Computed values

At the vdW-DF3-opt1 level, the (010) surface plane of V-Cr compound VCr<sub>5</sub> in Cmmm (slab thickness = 6.0 Å) shows a vacuum work function of 5.08 eV. At the DFT-r2SCAN level, the (10-10) surface plane of HfTiInN (hafnium titanium indium nitride) in P-3m1 (slab thickness = 8.2 Å) shows a vacuum work function of 3.86 eV. According to DFT-HSE06, the (100) surface plane of Pd<sub>3</sub>In<sub>2</sub>As (palladium indium arsenide) in Cmc2<sub>1</sub> (slab thickness = 11.6 Å) (remark: doubtful: the cells may differ in a second way, such as a distortion that only some of them made, so their differences needn't come from the stated change) has a vacuum work function of 4.23 eV. According to DFT-r2SCAN, a thin film exposing the (110) face of Ti-Mo compound TiMo<sub>2</sub> (roughly 11 Å in thickness, outermost Ti sites occupied by Nb) has a vacuum work function of 4.55 eV. According to GAM, the (100) surface plane of CePtSi (cerium platinum silicide) in I4<sub>1</sub>md (slab thickness = 10.2 Å) has a vacuum work function of 3.46 eV. According to DFT-r2SCAN, the (001) surface of Ti5C4O in Immm (15.2 Å film) has a vacuum work function of 3.50 eV. According to DFT-PBEsol, the (100) surface plane of Ag-Cu-Sn compound Ag<sub>2</sub>CuSn in Pmmn (slab thickness = 6.9 Å) has a vacuum work function of 4.60 eV. At the MS-PBEl level, the (100) surface plane of YbNi<sub>2</sub>P<sub>2</sub> (ytterbium nickel phosphide) in I4/mmm (slab thickness = 11.5 Å) shows a vacuum work function of 3.89 eV. According to DFT-r2SCAN, the (110) surface of MgMnAu2 in P4/mmm (6.8 Å film) has a vacuum work function of 4.25 eV. At the DFT-HSE06 level, NbO-type tungsten mononitride(110) surface (slab thickness = 9.6 Å) shows a vacuum work function of 3.45 eV. In the lab, WN (phase not stated) shows a work function of 5 eV (capacitor top electrode material). At the SCAN+rVV10 level, ordered Hf<sub>1.5</sub>Zr<sub>0.5</sub>Pd(110) surface in P4mm (slab thickness = 9.3 Å) shows a vacuum work function of 3.95 eV. According to DFT-PBEsol, vanadium dioxide(110) surface in Cmcm (slab thickness = 4.7 Å) has a vacuum work function of 5.64 eV. In experiments on VO2 (P21/c), the work function is 4.81 eV.